Calculated properties

## an O vacancy near the interface of HfSiO4 on Si(001), 7.4 Å into the amorphous HfSiO4 from interface 2, the lower (001) face of Si against HfSiO4, at a site bonded to 1 Hf + 1 Si
TASK results
remark: one site in one model; not converged with the cell's size; a lower structure may be missing; the same calculation in HSE06 missed its lab check
defect level (+2/0) above E_V of silicon: 0.07 eV

## V_O + 2H defect close to the Si4O5N2/Si(001) interface, d_int = 0.6 Å (in Si, from interface #2)
TASK results
remark: one site in one model; one charge is only metastable; a nearby site is lower; a lower state of another sort isn't counted; the same calculation in HSE06 missed its lab check
defect level (+2/0) above E_V of silicon: -0.53 eV
defect level (+1/0) above E_V of silicon: -1.35 eV

## missing Si atom close to the SiO2/Si(111) heterointerface, 7.8 Å from interface 2 into the Si, bonded to 4 Si atoms
r²SCAN results
remark: one site in one model; one charge is only metastable; the same calculation in HSE06 missed its lab check
defect level (+2/+1) above E_V of silicon: -0.28 eV

## interstitial O near the HfO2/Si(001) interface, interface 2, HfO2 against the lower (001) face of Si, 0.9 Å into the Si, bonded to 2 Si when charged 0, to 2 Si when charged -2
TASK results
remark: one site in one model; one charge is only metastable; its rebonding leaves an atom further out short of a bond; the defect moves or rebonds away from this site; the same calculation in HSE06 missed its lab check
defect level (-1/-2) above E_V of silicon: -0.65 eV